Calculated properties

With HSE06, we obtain for BaGdCuTeSe2 [Cmcm] a theoretical minimum direct band gap of 1.68 eV and a bandgap calculated with spin–orbit coupling (SOC) of 1.39 eV.